Calculated properties

According to r2SCAN, a Zn atom (bonded to 3 O and 1 H; to 4 O without the defect; 1.75 Å from the defect) at an O vacancy holding one H (charge -1; as H on metal; the missing O was bonded to 1 In, 2 Ga and 1 Zn; nearest metals Zn at 1.9 Å, Ga at 1.9 Å, In at 2.5 Å, Ga at 2.9 Å and Ga at 3.1 Å) in amorphous InGaZnO₄ (remark: such values missed their lab check; a learned potential made the glass; it may ionize in a larger cell; metals trap two of the electrons, and in HSE06 such forms are almost never as stable as charge +1; includes a lasting rearrangement of the glass) has a nuclear quadrupole coupling constant C_Q of ⁶⁷Zn of 23.3 MHz and an asymmetry parameter η of the electric field gradient tensor of 0.40.
According to PBEsol, the band of the O-H stretch of OH bonded to In (one mode per cell) at the reacting site after the step In-O-H* + HfCl4 → In-O-HfCl3* + HCl (earlier: InMe3 binds at O-H and loses Me as CH4, then H2O replaces the grafted group's Me with OH, releasing CH4 (twice)) on hydroxylated α-cristobalite SiO₂(101) (single silanols, 4.9 OH/nm²) (1.6 nm² cell) (remark: not checked against measurements; another conformer than in r2SCAN+rVV10; the product may have lower forms; rough, from few k-points) has an in-plane infrared intensity I_x + I_y per cell of 69 km/mol.
According to HISS, an In dangling bond (backed by two P and one O) with Ge in place of the In near the interface of Al2O3 on In-terminated InP(001) (0.4 Å into the InP from interface 1, the upper cation-terminated (001) face of InP against Al2O3) (remark: one site in one model; shallow levels aren't counted) has a stable charge from the valence band maximum to the conduction band minimum of InP of 0.00 e.
At the harmonic transition-state theory on r2SCAN+rVV10//rev-vdW-DF2 level, the bond-breaking step CH₃OH* → CH₂OH* + hydrogen adatom on ruthenium (0001) with a preadsorbed CO density of 9.8 nm⁻² (1.02 nm² cell) (remark: the same calculation in rev-vdW-DF2 missed its lab check on clean surfaces' barriers) shows a 200 °C forward rate constant, log10(k/s⁻¹) of 2.1, a 300 °C forward rate constant, log10(k/s⁻¹) of 3.9, a 400 °C forward rate constant, log10(k/s⁻¹) of 5.2 and a log10(k_rev/s⁻¹) at 300 °C, per site at unit coverages of 4.0.